Simulation summary

YInS2 [R-3m]; optB86b-vdW; magnetization M 0.00 μB/atom